Simulation summary

Rb2PdCl4F2 in C2/m, no. 12 by DFT (r2SCAN) => lattice constant a 11.81 Å, lattice constant b 6.801 Å, lattice constant c 6.929 Å
SnGe3C4 in Cm by DFT (r2SCAN) => energy of formation 0.61 eV/atom
GaAlGe, (110) film, about 11 Å thick (on the ordered crystal's own axes), with Mg for the outermost Al by DFT (r2SCAN) => density of states within about 0.2 eV of the Fermi level 0.349 states/eV per atom
CuTiGe in Pnma, no. 62, (010) facet, 9.5 Å thick by DFT (LDA) => work function 4.58 eV
chalcopyrite CdGeAs2 in I-42d, N substituting for As, 1 in 16 by PET-OMat-S+D3(BJ) (machine-learned potential) => substitution energy 0.67 eV
NbVF6 in Fm-3m, no. 225, Mo_Nb, 1 of 4 replaced by DFT (LDA) (remark: not the ground state; doubtful) => density of states within about 0.4 eV of the Fermi level 0.692 states/eV per atom, spin polarisation near the Fermi level -2.36 %, net spin moment of the cell 6.96 μB, largest spin moment on one atom 2.100 μB
ordered Ga0.25Al0.75As0.25Sb0.75 in P3m1, no. 156, (11-20) facet, 8.5 Å thick by sX-LDA => electron affinity 3.97 eV
CaScSe2 in P4/mmm, no. 123, (110) facet, 8.4 Å thick by DFT (PBEsol) => calculated band gap 0.00 eV
ordered In0.4Al0.6As0.6Sb0.4 in Imm2, no. 44, neutral V_Sb (next to 4 In), pure-element reservoirs, 50-atom supercell by r2SCAN+rVV10 (remark: doubtful: it includes the strain energy of another functional's geometry) => defect formation energy 1.24 eV
Mn3FeB4 in Pm, Pt substituting for Fe, 1 in 4 by DFT (LDA) => density of states within about 0.4 eV of the Fermi level 0.621 states/eV per atom, spin polarisation near the Fermi level -7.05 %, net spin moment of the cell 24.76 μB, largest spin moment on one atom 1.738 μB
Ba2CdSb2 in Cmc2_1, no. 36, (100) facet, 9.7 Å thick by HSEsol => electron affinity 2.76 eV
Hf3Co2Cu3 in P31m, no. 157, Ir_Co, 1 of 6 replaced by AM05 (remark: doubtful: it includes the strain energy of another functional's geometry) => substitution energy -0.49 eV
Sr2CaPt7Al2 in C2/m, no. 12, Ge_Al, 1 of 6 replaced by OFR2 (remark: doubtful: it includes the strain energy of another functional's geometry) => substitution energy 0.91 eV
MnCo2Ge in Fm-3m, no. 225, Pt_Ge, 1 of 8 replaced by DFT (r2SCAN) => lattice constant a 5.715 Å, mean distance from the doped site to its 8 nearest neighbours 2.515 Å, change in volume per atom 1.560 %
HfTe in P-6m2, no. 187, (11-20) facet, 9.2 Å thick by r2SCAN+SOC => work function 3.66 eV
Sc5ZrIn4 in P4/mmm, no. 123, (101) facet, 9.7 Å thick by DFT (r2SCAN) => work function 3.52 eV
Ag3ZnIn8 in Pm-3m, no. 221 by DFT (PBEsol) => calculated band gap 0.00 eV
In3Al3P5As in P1, no. 1 by RS-DDH => calculated widest gap near the Fermi level 2.206 eV, calculated gap between filled and empty levels 2.206 eV
ilmenite-type LiNbO3, Sn_Li, 1 of 8 replaced by r2SCAN+D3(BJ)-ATM => net spin moment of the cell 1 μB, largest spin moment on one atom 0.334 μB
Fe4Te3SeS4 in Cm by DFT (r2SCAN) => density of states within about 0.4 eV of the Fermi level 0.511 states/eV per atom, energy of mixing from FeSeS and FeTeS in the P2/m structure 17.20 meV/atom
Hf4VN4 in I4/m, no. 87 by PET-OMat-S (machine-learned potential) => bulk modulus 211 GPa
Nb3W3Ga2 in R32, no. 155 by LAK (remark: doubtful: it includes the strain energy of another functional's geometry) => energy of mixing from W3Ga and Nb3Ga in the Pm-3n structure 31.17 meV/atom
Sr2CaAu in Cmcm, no. 63, Na_Ca, 1 of 6 replaced by DFT (PBEsol) => density of states within about 0.4 eV of the Fermi level 0.905 states/eV per atom
Ca3Mg4Y2 in P-3m1, no. 164, (0001) facet, 10.2 Å thick by DFT (PBEsol) (remark: doubtful) => density of states within about 0.2 eV of the Fermi level 1.026 states/eV per atom